Calculated properties

ordered TiSnS2.5Se1.5 (Pm) was studied in r2SCAN+D3(BJ), where its electronic density of states near the Fermi level (within about 0.4 eV) equals 0.198 states/eV per atom. LaCe2Ir9 (R3m) was studied in DFT-PBEsol (remark: doubtful: the average over energy may be far from the value at the Fermi level itself, and can even change the other way), where its electronic density of states near the Fermi level (within about 0.4 eV) equals 1.329 states/eV per atom. NbWSe4 (P-6m2) (ε_biaxial = -2.4%, strain plane (0001)) was studied in r2SCAN+rVV10, where its electronic density of states near the Fermi level (within about 0.4 eV) equals 0.400 states/eV per atom. Within DFT-r2SCAN, a neutral vacancy on the germanium sublattice (V(Ge)) (site 11 of 11) in Ge11C (P3m1) (supercell of 36 atoms) is found to have an electronic density of states near the Fermi level (within about 0.4 eV) of 0.203 states/eV per atom. A neutral hydrogen interstitial (H(i)) in KSrNbPO6 (F-43m) (supercell of 40 atoms) was studied in WC, where its electronic density of states near the Fermi level (within about 0.4 eV) equals 0.311 states/eV per atom. Within DFT-PBEsol, a hafnium dopant on a niobium site (Hf(Nb)) in Zr3NbC4 (R-3m) (1 out of 4) is found to have an electronic density of states near the Fermi level (within about 0.4 eV) of 0.224 states/eV per atom. Within DFT (LDA), rhombohedral Sb (R-3m) (remark: doubtful) is found to have an electronic density of states near the Fermi level (within about 0.4 eV) of 0.208 states/eV per atom. Within optB86b-vdW, a bismuth dopant on a silicon site (Bi(Si)) (site 4 of 4) in Ti3IrSi4 (Pm) (6.25% Bi-doped) is found to have an electronic density of states near the Fermi level (within about 0.4 eV) of 0.583 states/eV per atom. vanadium monocarbide (Immm) was studied in WC, where its electronic density of states near the Fermi level (within about 0.4 eV) equals 0.541 states/eV per atom. A zinc dopant on an aluminum site (Zn(Al)) (site 4 of 5) in ordered W0.5Mo0.5Al5 (P312) (1 out of 30) was studied in optB88-vdW, where its electronic density of states near the Fermi level (within about 0.4 eV) equals 0.195 states/eV per atom. A neutral vacancy on the tungsten sublattice (V(W)) (site 2 of 2) in ordered W0.6Mo0.4N (P-6m2) (supercell of 40 atoms) was studied in PBE+U, where its electronic density of states near the Fermi level (within about 0.4 eV) equals 0.461 states/eV per atom. TaWMoP3 (Pm) was studied in RPBE, where its electronic density of states near the Fermi level (within about 0.4 eV) equals 0.402 states/eV per atom. Within DFT-PBEsol, a cadmium dopant on a calcium site (Cd(Ca)) in CaPd5 (P6/mmm) (1 out of 6) is found to have an electronic density of states near the Fermi level (within about 0.4 eV) of 0.830 states/eV per atom. A tin dopant on a niobium site (Sn(Nb)) in HfTaNbC3 (I4mm) (1 out of 5) was studied in DFT-r2SCAN, where its electronic density of states near the Fermi level (within about 0.4 eV) equals 0.274 states/eV per atom. Within DFT-PBE, BaMg2Tl (Fm-3m) is found to have an electronic density of states near the Fermi level (within about 0.4 eV) of 0.422 states/eV per atom. Within PW91, a neutral vacancy on the tin sublattice (V(Sn)) in KAu4Sn2 (I4/mcm) (supercell of 28 atoms) is found to have an electronic density of states near the Fermi level (within about 0.4 eV) of 0.330 states/eV per atom. Within optB88-vdW, SnGeSi5C5 (Cm) is found to have an electronic density of states near the Fermi level (within about 0.4 eV) of 0.150 states/eV per atom. Within SCAN, an antimony dopant on a tin site (Sb(Sn)) (next to 4 Sn) in ordered Sn0.5Ge0.3Si0.2 (Cm) (1 out of 15) (remark: doubtful) is found to have an electronic density of states near the Fermi level (within about 0.4 eV) of 0.152 states/eV per atom. Within DFT-r2SCAN, ordered Hf0.5Zr0.5WO4 (C222) is found to have an electronic density of states near the Fermi level (within about 0.4 eV) of 0.416 states/eV per atom. Within DFT-PBEsol, P substituting for Si (site 3 of 3) in CSi7 (R3) (1 in 28) is found to have an electronic density of states near the Fermi level (within about 0.4 eV) of 0.212 states/eV per atom. ordered Ta0.5Nb0.5N (P-6) was studied in DFT-r2SCAN, where its electronic density of states near the Fermi level (within about 0.4 eV) equals 0.110 states/eV per atom. W substituting for Na in Na2Au (I4/mcm) (1 in 16) was studied in DFT-PBE, where its electronic density of states near the Fermi level (within about 0.4 eV) equals 0.378 states/eV per atom. A germanium dopant on a silicon site (Ge(Si)) in Be4NiSi (F-43m) (1 out of 8) was studied in WC (remark: doubtful), where its electronic density of states near the Fermi level (within about 0.4 eV) equals 0.236 states/eV per atom. A neutral nitrogen-on-carbon antisite defect (N(C)) in Hf4CN3 (Pm-3m) (supercell of 32 atoms) was studied in DFT-PBE, where its electronic density of states near the Fermi level (within about 0.4 eV) equals 0.288 states/eV per atom. Within DFT-PBEsol, a boron dopant on a carbon site (B(C)) (site 2 of 3) in Si5C3Ge2 (Cm) (16.7% B-doped) (remark: doubtful) is found to have an electronic density of states near the Fermi level (within about 0.4 eV) of 0.110 states/eV per atom. ordered Ta3Ge0.5Si0.5 (Pm-3) was studied in LAK, where its electronic density of states near the Fermi level (within about 0.4 eV) equals 0.845 states/eV per atom. A niobium dopant on a titanium site (Nb(Ti)) in LaTiSi2 (Pmc2_1) (12.5% Nb-doped) was studied in DFT-PBEsol, where its electronic density of states near the Fermi level (within about 0.4 eV) equals 0.724 states/eV per atom. Ta3B2 (P4/mbm) was studied in DFT-PBEsol, where its electronic density of states near the Fermi level (within about 0.4 eV) equals 0.285 states/eV per atom. Within DFT-PBE, a neutral antimony-on-indium antisite defect (Sb(In)) in ordered In0.5Ga0.5Sb (Cm) (supercell of 36 atoms) is found to have an electronic density of states near the Fermi level (within about 0.4 eV) of 0.405 states/eV per atom. A neutral Ni vacancy in CoNiSi (F-43m) (24-atom cell) was studied in DFT-PBE, where its electronic density of states near the Fermi level (within about 0.4 eV) equals 1.068 states/eV per atom, its electron spin polarization in an energy window around E_F equals -19.71 %, its total spin moment m_s of the cell equals 3.002 μB and its max. atomic spin moment m_s equals 0.858 μB. Within MS2, NaAlSi (P4/nmm) (ε_biaxial = +0.75%, strain plane (001)) is found to have an electronic density of states near the Fermi level (within about 0.4 eV) of 0.111 states/eV per atom. Hf4AgZnAl4Ga2 (P-1) was studied in PW91, where its electronic density of states near the Fermi level (within about 0.4 eV) equals 0.539 states/eV per atom.